Calculated properties

With HISS, we obtain for substitutional C on the Si site with added H near the Si4O5N2/Si(001) interface (3.5 Å into the Si from interface 1) (remark: one site in one model; shallow levels aren't counted) a charge state of lowest formation energy with E_F at the silicon valence band edge of 1 e and a stable charge state with the Fermi level at the conduction band minimum of Si of -1 e. Calculations on a Si dangling bond (backed by three Si, a centre of the Pb family) with added O near the interface of SiO2 on Si(001) (model 3) (0.9 Å into the Si from interface 1) with DFT (r2SCAN) (remark: one site in one model; shallow levels aren't counted; a lower structure may be missing; the passivant also bonds to other atoms; includes a wider rearrangement of the stack; its rebonding leaves an atom further out short of a bond) yield a charge state of lowest formation energy with E_F at the silicon valence band edge of 1 e and a stable charge state with the Fermi level at the conduction band minimum of Si of 0.00 e. Calculations on near-interfacial V_N (Cl added) in Si3N4/Si(001) (0.1 Å into the Si from interface 1) with hybrid DFT (HSE06) (remark: one site in one model; shallow levels aren't counted; the defect moves or rebonds away from this site; includes a wider rearrangement of the stack) yield a charge state of lowest formation energy with E_F at the silicon valence band edge of 2 e and a stable charge state with the Fermi level at the conduction band minimum of Si of 0.00 e. With DFT (r2SCAN), we obtain for an O vacancy near the interface of HfO2/SiO2 on Si(001) (model 2) (0.1 Å into the amorphous SiO2 from interface 3, the second interface of SiO2 with HfO2, at a site bonded to 1 Hf + 1 Si) (remark: one site in one model; shallow levels aren't counted; a nearby site is lower; a lower state of another sort isn't counted; includes a wider rearrangement of the stack) a charge state of lowest formation energy with E_F at the silicon valence band edge of 2 e and a stable charge state with the Fermi level at the conduction band minimum of Si of 0.00 e.